DFT results

## La-doped HfO$_2$/SiO$_2$ bilayer on the Si(001) substrate, O atom (bonded to 2 Hf at 2.00 to 2.07 Å and 1 La at 2.46 Å; 0.2 Å into the amorphous HfO2 from the SiO2/HfO2 interface nearest the channel's lower face) in a stack
HSE06 ΔSCF results
remark: atoms' shifts narrowly missed their lab check; one small model of the interface; includes this model's interface dipole
O 1s core-level shift (CLS) from the average BE inside the amorphous SiO$_2$ covering the channel's upper face: -2.27 eV

## amorphous In-Ga-Zn oxide (In:Ga:Zn = 2:1:1), O atom (of a hydroxyl; neighbours Zn at 2.05 Å (which has 5 O), Zn at 2.11 Å (5 O), In at 2.23 Å (5 O); H at 0.976 Å; 0.98 Å from the defect) at interstitial H (charge -1; as a hydroxyl; nearest metals Zn at 2.5 Å, Zn at 2.6 Å, Ga at 2.7 Å, In at 2.8 Å and Ga at 3.0 Å)
r2SCAN ΔSCF results
remark: a learned potential made the glass; the structure isn't a minimum in HSE06; metals trap two of the electrons, and in HSE06 such forms are almost never as stable as charge +1; includes a lasting rearrangement of the glass; without the cell's charged background, about 0.2 eV higher per unit of positive charge
XPS chemical shift ΔE$_b$ of the O 1s level relative to its mean in the defect-free film: 0.97 eV

## amorphous Al2O3 on amorphous SiO2, O atom (bonded to 1 H at 0.97 Å and 2 Al at 1.86 Å; bonded to the added H; 3.1 Å into the amorphous Al2O3 from the interface) at interstitial H (charge +1; 4.0 Å into the amorphous Al2O3 from the interface) in a stack
HSE06 ΔSCF results
remark: atoms' shifts narrowly missed their lab check; one small model of the interface
O 1s BE shift (reference: mean peak position inside the amorphous Al$_2$O$_3$, defect absent): 3.03 eV

## amorphous oxide with a metal composition of In:Ga:Zn = 4:2:3, O atom (neighbours Ga at 1.83 Å (which has 4 O), Zn at 2.11 Å (5 O), In at 2.18 Å (5 O), In at 2.32 Å (5 O); 3.04 Å from the defect) at an O vacancy holding one H (charge -1; as H on metal; the missing O was bonded to 2 In and 1 Zn; nearest metals In at 1.7 Å, In at 2.1 Å, Zn at 2.1 Å, In at 3.4 Å and In at 3.5 Å)
r2SCAN ΔSCF results
remark: not checked against measurements; a learned potential made the glass; metals trap two of the electrons, and in HSE06 such forms are almost never as stable as charge +1; without the cell's charged background, about 0.2 eV higher per unit of positive charge
XPS chemical shift ΔE$_b$ of the O 1s level relative to its mean in the defect-free film: -0.22 eV